{"formula": "a single Mn adatom on Pt(100)", "xc": "transition-state theory on PBEsol with r2SCAN+rVV10's prefactor", "remark": "the same calculation in r2SCAN+rVV10 missed its lab check on barriers; the prefactor is assumed, and may be tenfold off", "exchange rate per path with a surface atom at 25 °C [s⁻¹]": 1.6, "exchange rate per path with a surface atom at 100 °C [s⁻¹]": 490, "exchange rate per path with a surface atom at 250 °C [s⁻¹]": 340000, "exchange rate per path with a surface atom at 400 °C [s⁻¹]": 1.3e+07}
{"formula": "isolated Ir adatom on Au(111)", "xc": "transition-state theory on RPBE with r2SCAN+rVV10's prefactor", "remark": "the same calculation in r2SCAN+rVV10 missed its lab check on barriers; functionals disagree on its spin; the prefactor is assumed, and may be tenfold off", "exchange rate per path with a surface atom at 25 °C [s⁻¹]": 160000, "exchange rate per path with a surface atom at 100 °C [s⁻¹]": 4.5e+06, "exchange rate per path with a surface atom at 250 °C [s⁻¹]": 1.9e+08, "exchange rate per path with a surface atom at 400 °C [s⁻¹]": 1.5e+09}
{"formula": "isolated Ge adatom on Ir(100)", "xc": "transition-state theory on r2SCAN+rVV10", "remark": "this method missed its lab check on barriers; the prefactor is assumed, and may be tenfold off", "exchange rate per path with a surface atom at 25 °C [s⁻¹]": 3.6e-13, "exchange rate per path with a surface atom at 100 °C [s⁻¹]": 3.9e-08, "exchange rate per path with a surface atom at 250 °C [s⁻¹]": 0.022, "exchange rate per path with a surface atom at 400 °C [s⁻¹]": 33}
{"formula": "isolated Pt adatom on Ag(100)", "xc": "transition-state theory on PBEsol with r2SCAN+rVV10's prefactor", "remark": "the same calculation in r2SCAN+rVV10 missed its lab check on barriers; the prefactor is assumed, and may be tenfold off", "exchange rate per path with a surface atom at 25 °C [s⁻¹]": 5200, "exchange rate per path with a surface atom at 100 °C [s⁻¹]": 290000, "exchange rate per path with a surface atom at 250 °C [s⁻¹]": 2.8e+07, "exchange rate per path with a surface atom at 400 °C [s⁻¹]": 3.5e+08}
{"formula": "isolated Pt adatom on Al(111) under 3% biaxial compressive strain", "xc": "transition-state theory on r2SCAN+rVV10", "remark": "not checked against measurements; the prefactor is assumed, and may be tenfold off", "exchange rate per path with a surface atom at 25 °C [s⁻¹]": 44000, "exchange rate per path with a surface atom at 100 °C [s⁻¹]": 1.6e+06, "exchange rate per path with a surface atom at 250 °C [s⁻¹]": 9.4e+07, "exchange rate per path with a surface atom at 400 °C [s⁻¹]": 9e+08}
{"formula": "a single Co adatom on Cu(100) under 3% of biaxial compression", "xc": "transition-state theory on RPBE with r2SCAN+rVV10's prefactor", "remark": "not checked against measurements; the prefactor is assumed, and may be tenfold off", "exchange rate per path with a surface atom at 25 °C [s⁻¹]": 0.00090, "exchange rate per path with a surface atom at 100 °C [s⁻¹]": 1.2, "exchange rate per path with a surface atom at 250 °C [s⁻¹]": 4600, "exchange rate per path with a surface atom at 400 °C [s⁻¹]": 440000}
{"formula": "Ag/Ag(2 ML)/Mo(110) (single adatom, pseudomorphic film)", "xc": "transition-state theory on RPBE with r2SCAN+rVV10's prefactor", "remark": "not checked against measurements; the search for paths was incomplete; a lower route may have been missed; the added element's arrangement is assumed; the prefactor is assumed, and may be tenfold off", "exchange rate per path with a surface atom at 25 °C [s⁻¹]": 12000, "exchange rate per path with a surface atom at 100 °C [s⁻¹]": 530000, "exchange rate per path with a surface atom at 250 °C [s⁻¹]": 4.1e+07, "exchange rate per path with a surface atom at 400 °C [s⁻¹]": 4.5e+08}
{"formula": "isolated Fe adatom on W(211)", "xc": "transition-state theory on RPBE with PBEsol's prefactor", "remark": "the same calculation in r2SCAN+rVV10 missed its lab check on barriers; the prefactor is assumed, and may be tenfold off", "exchange rate per path with a surface atom at 25 °C [s⁻¹]": 1.3e-19, "exchange rate per path with a surface atom at 100 °C [s⁻¹]": 2.6e-13, "exchange rate per path with a surface atom at 250 °C [s⁻¹]": 4e-06, "exchange rate per path with a surface atom at 400 °C [s⁻¹]": 0.039}